DFT results

CuPdBa2 (R3m, rhombohedral) was studied in r2SCAN, where its formation energy from the elements equals -0.33 eV/atom.

CuRbO (I4/mmm, tetragonal) was studied in r2SCAN, where its formation energy from the elements equals -1.06 eV/atom.

Fe4Co (I4/mmm) was studied in OFR2, where its formation energy from the elements equals -0.05 eV/atom.

langasite-type Zn3La3Ge2SbO14 was studied in r2SCAN, where its formation energy from the elements equals -2.44 eV/atom.

Within r²SCAN+rVV10, ZnOsSc2 (P4/mmm, tetragonal) is found to have a formation energy from the elements of -0.48 eV/atom.

In the lab, PdSi (Pnma) shows a formation enthalpy of -54 kJ/mol. PdSi (P213) was studied in r2SCAN, where its formation energy from the elements equals -0.29 eV/atom.

Within r2SCAN, Mg2InN (P63/mmc) is found to have a formation energy from the elements of -0.57 eV/atom.

Rh2YSi (P6_3/mmc, hexagonal) was studied in r²SCAN+rVV10, where its formation energy from the elements equals -1.07 eV/atom.